Calculations on a (100) slab of SrFe2NAs [Cmcm] (d_slab = 7.7 Å) with PET-OMat-S (machine-learned potential) yield a surface energy of 1.1 J/m2.
With HSE12, we obtain for the (100) surface of Mn5ZnGa2 [I4/mmm] (9.4 Å film) a density of states within about 0.2 eV of the Fermi level of 0.315 states/eV per atom, a spin polarisation near the Fermi level of -9.95 % and a largest spin moment on one atom of 4.099 μB.
With DFT-HSE06, we obtain for an arsenic dopant on a germanium site (As_Ge) (next to 2 Ge, 3 Si and 5 W) in W4MoGe5Si5 [P1] (1-in-10 replacement) (remark: doubtful: it includes the strain energy of another functional's geometry) a substitution energy of 0.4 eV.
With DFT-HSE06, we obtain for neutral hafnium on the lead site (Hf_Pb) (site 1 of 2) in Pb2HfSnO6 [R3] (calculated in a cell of 30 atoms) a mean outward shift of the defect site's first shell of neighbours of -0.497 Å and a largest shift of a host atom of 1.135 Å.
With DFT-PBEsol, we obtain for BaAuSbTe3 [P2_1/m] a volume of 32 Å³/atom.
Calculations on the (11-20) surface of Hf6NO [R-3] (11.0 Å film) with DFT-r2SCAN yield a mean distance to the nearest neighbour of 2.201 Å, a distance between the film's outermost nuclei of 9.798 Å and a shortest distance between two atoms of 2.090 Å.
With MACE-MPA-0 (machine-learned potential), we obtain for a neutral In-on-Al antisite (site 2 of 5) in In2Al5AsSb6 [Imm2] (28-atom cell, from the pure elements) a formation energy of 0.1 eV.
With DFT-HSE06, we obtain for Bi substituting for Sb in HgSbAs [P3m1] (1 in 9) (remark: doubtful: it relaxed to a cell whose proportions differ from the given one's by over 8%) a density of states within about 0.4 eV of the Fermi level of 0.220 states/eV per atom.